Computed values

We ran PBEsol on a (10$\bar{1}$0)-oriented surface of Nb$_{2}$CN (P$\bar{3}$m1) (7.8 Å thick film) and found that its γ$_{surf}$ is 2.7 J/m².
When ordered AlP$_{0.5}$As$_{0.5}$ (Pm) is calculated with r2SCAN, the calculated largest gap near E$_{F}$ is 1.697 eV and the calculated energy gap between occupied and unoccupied states is 1.697 eV.
When an In-on-Hg substitution in MgHgSeTe (R3m) (25% In doping) is calculated with PBEsol, the calculated largest gap near E$_{F}$ is 0.222 eV and the calculated energy gap between occupied and unoccupied states is 0.000 eV.
When ordered Sn$_{0.3}$Si$_{0.2}$Ge$_{0.5}$ (R3m) is calculated with LAK, the formation energy from the elements is 0.1 eV/atom.
When a neutral Br self-interstitial in ordered AgBr$_{0.75}$Cl$_{0.25}$ (Pm$\bar{3}$m) (relative to the pure elements, supercell of 32 atoms) is calculated with r2SCAN, the E$_{form}$ is 1.1 eV.
We ran PBE on the yttrium tantalum niobium oxide Y$_{2}$TaNbO$_{8}$ (P$\bar{1}$) and found that its hole conductivity effective mass (directional harmonic mean) is 3.944 mₑ.
When a Nb-on-Ti substitution in TiHf$_{3}$S$_{5}$Se$_{3}$ (P3m1) (1 out of 4) is calculated with PBE+D3(BJ) (remark: doubtful), the net spin magnetic moment per cell is 0.120 Bohr magnetons and the maximum local spin moment is 0.036 Bohr magnetons.
We ran MACE-MPA-0 (machine-learned potential) on a (100)-oriented surface of yttrium cobalt germanide YCo$_{2}$Ge$_{2}$ (I4/mmm) (3.9 Å thick film) and found that its γ$_{surf}$ is 1.6 J/m².